Simulation summary

Compound  Symmetry  System  Theory  Remark  Result
β-trisilicon tetranitride  -  Cr replacing Si (Cr$_{Si}$), net spin 3 μB at charge -1 and 4 μB at charge -2  DFT-r2SCAN  such values missed their lab check  0 K emission peak width (FWHM) for capture of a VBM hole by the -2 charge state 0.55 eV
monoclinic hafnium dioxide  -  Hg replacing Hf (Hg$_{Hf}$), net spin 1 μB at charge -3 and 0 μB at charge -4, in a metastable form at charge -4  DD-r2SCAN  one charge is never the lowest (negative U); one vibration describes it poorly; the host also self-traps holes; such values missed their lab check  0 K emission peak width (FWHM) for capture of a VBM hole by the -4 charge state 0.44 eV
4H-SiC  P63mc  Cl on C's site next to a vacancy of C, on the quasi-cubic site of C and the quasi-cubic site of C, net spin 0 μB at charge +3 and 1 μB at charge +2, in a metastable form at charge +3  DD-r2SCAN  such values missed their lab check  spectral width of the emission at T = 0 K (e⁻ capture, initial q = +3) 0.40 eV
CuAu-I ordered InGaAs$_{2}$  -  As antisite on the In site (As$_{In}$), net spin 0 μB at charge +2 and 1 μB at charge +1  HISS  such values missed their lab check  0 K emission peak width (FWHM) for capture of a VBM hole by the +1 charge state 0.14 eV
gallium mononitride (GaN)  -  Ti replacing Ga (Ti$_{Ga}$), net spin 0 μB at charge +1 and 1 μB at charge 0  HISS  such values missed their lab check  0 K emission peak width (FWHM) for capture of a VBM hole by the 0 charge state 0.55 eV
zincblende SiGe  F$\bar{4}$3m, no. 216  Zn interstitial (Zn$_{i}$), an ordered alloy, net spin 0 μB at charge +2 and 1 μB at charge +1  DFT-HSE06  such values missed their lab check  spectral width of the emission at T = 0 K (e⁻ capture, initial q = +2) 0.04 eV; 0 K emission peak width (FWHM) for capture of a VBM hole by the +1 charge state 0.04 eV
elemental silicon (Si)  -  defect pair of a monovacancy and a monovacancy (V$_{Si}$–V$_{Si}$), net spin 1 μB at charge +1 and 0 μB at charge 0  HISS  may be a broken-symmetry spin state; such values missed their lab check  spectral width of the emission at T = 0 K (e⁻ capture, initial q = +1) 0.13 eV; 0 K emission peak width (FWHM) for capture of a VBM hole by the 0 charge state 0.07 eV
indium gallium zinc oxide (InGaZnO$_{4}$)  P2/m, no. 10  defect pair of an O vacancy and Al replacing Zn (V$_{O}$–Al$_{Zn}$), with its cations ordered, on the O site with 3 In + 1 Zn neighbours at a mean 2.12 Å, net spin 1 μB at charge +2 and 0 μB at charge +1, in a metastable form at charge +1  HISS  one charge is never the lowest (negative U); the pair isn't bound at some charges; such values missed their lab check  0 K emission peak width (FWHM) for capture of a VBM hole by the +1 charge state 0.46 eV